DFT results

## β-Si3N4(0001) (6.0 NH2/nm², 6.0 NH/nm²), N atom (in NH; bonded to H, and to N of the surface; accepting an H bond from N) of reacted atomic N (turned into NH (with H from the slab, on N)), areal coverage of 0.67 per square nanometer
r2SCAN on r2SCAN+rVV10 geometries results
remark: other products may be lower
Bader charge on N in the ground state: -0.55 e
ground-state μ_spin(N): 0.45 μ_B